bixbyite In$_{2}$O$_{3}$ (#206), O$_\text{i}$, charge +1, spin 1/2, about C1 symmetry, nucleus: In with 6 O at 2.08 to 2.26 Å, 2.18 Å from the atom with the most spin by r2SCAN on HSE06 geometries -> quadrupole coupling eQVzz/h of ¹¹⁵In 206 MHz, net spin on the atom (in its Voronoi cell) -0.003 electrons
InGaZnO$_{4}$ (#10), Cr$_\text{Ga}$, Ga and Zn ordered in rows, charge +2, spin 1/2, about Cs symmetry, nucleus: In with 6 O at 2.13 to 2.27 Å, 3.61 Å from the atom with the most spin, mean of 2 alike by PBEsol on HSE06 geometries (remark: the sign means little, as η is near 1) -> quadrupole coupling eQVzz/h of ¹¹⁵In 151 MHz